Computed values

CaNbRh2 (space group P4/mmm), (110) facet, 8.9 Å film | MACE-MPA-0 (machine-learned potential) | surface energy 1.12 J/m²
Au6Ag2Zn3 (space group C2/m), (100) surface, 9.2 Å film | PBEsol | work function 4.69 eV
TiTa2Mo (space group Immm) | LDA (VWN) | density of states within about 0.2 eV of the Fermi level 1.149 states/eV per atom | mean Fermi velocity 3.940 10⁵ m/s
Y5CS5 (space group C2/m) | HSE06 | density of states within about 0.4 eV of the Fermi level 0.180 states/eV per atom
HfZrSbAs (space group P-6m2), (11-20) facet, 7.7 Å film | PET-OMat-S (machine-learned potential) | surface energy 1.28 J/m²
TaIrCoAl (space group P4mm), Nb substituting for Ta, 1 in 8 | HSE06 | density of states within about 0.4 eV of the Fermi level 0.416 states/eV per atom
CdTe (space group Pbca), (010) facet, 18.4 Å film | r2SCAN | surface energy 0.17 J/m²
Ta5Ru6Cu (space group Immm) | PBEsol | elastic Debye temperature 314.8 K
Ti2MoNi (space group P4/mmm), (110) facet, 8.7 Å film | PBEsol | density of states within about 0.2 eV of the Fermi level 1.109 states/eV per atom
MgPt6Bi (space group P4/mmm), Co substituting for Pt (next to 4 Mg and 8 Pt), 1 in 24 | r2SCAN | density of states within about 0.4 eV of the Fermi level 0.417 states/eV per atom | spin polarisation near the Fermi level -4.29 % | net spin moment of the cell 3.498 μB | largest spin moment on one atom 2.225 μB
MgCdZn2O4 (space group I-4m2) | r2SCAN+D3(BJ) | electron effective mass 0.23 electron masses
TaNbSn (space group I4mm), (110) facet, 12.4 Å film | r2SCAN+SOC | density of states within about 0.2 eV of the Fermi level 0.940 states/eV per atom
InSbSe3, neutral Sb monovacancy in a sheet, 35-atom cell, from the pure elements | LDA (remark: doubtful: it includes the strain energy of another functional's geometry) | formation energy 2.34 eV
W3SnS4Se4 (space group Pm) | HSE06 | density of states within about 0.4 eV of the Fermi level 0.155 states/eV per atom
MnNiSe2O8 (space group P-3m1) | DD-RSH-CAM (remark: not the ground state) | computed widest gap near the Fermi level 5.696 eV | computed gap between filled and empty levels 5.696 eV | largest spin moment on one atom 4.641 μB
Co4NiCu2 (space group C2/m) | HSE06 (remark: doubtful) | energy of mixing from Co5Cu2 and Ni5Cu2 in the C2/m structure -30.13 meV/atom
Ru2SnPb3 (space group Fmm2) | PBEsol | longitudinal speed of sound in a polycrystal 3.809 km/s | transverse speed of sound in a polycrystal 2.025 km/s | elastic Debye temperature 245.1 K
HfZrTiTe6 (space group P3m1), neutral Te monovacancy (site 1 of 6), 36-atom cell, from the pure elements | HSE06+D3(BJ) (remark: doubtful: it includes the strain energy of another functional's geometry) | formation energy 3.79 eV
AgCu3Al3 (space group R3m), (11-20) facet, 4.1 Å film | LDA (remark: doubtful: it includes the strain energy of another functional's geometry) | surface energy 1.37 J/m²
KSnH (space group P21/m), (010) surface, 9.2 Å film | sX-LDA | computed smallest direct gap 0.480 eV
CaTi2O4 (space group Cmcm), Ti-site Te, 1 in 12 | r2SCAN+rVV10 | density of states within about 0.4 eV of the Fermi level 0.353 states/eV per atom
Pt5NiGeSi2 (space group Amm2), (010) surface, 11.5 Å film | HISS | computed band gap 0.00 eV
Co2Ni3 (space group R-3m) | PET-OMat-S (machine-learned potential) | elastic constant C44 83.05 GPa | Poisson's ratio (Hill average) 0.282 | longitudinal speed of sound in a polycrystal 5.977 km/s | transverse speed of sound in a polycrystal 3.291 km/s | elastic Debye temperature 494.3 K
Pb2CdO2I2 (space group C2/m), sheet, 1 layer | r2SCAN+rVV10 | ionization energy 5.89 eV